* V3B2 (201)/SnO2 (100) interface: r2SCAN+rVV10 shortest interfacial contact distance 1.41 angstrom, interfacial dipole energy -1.35 eV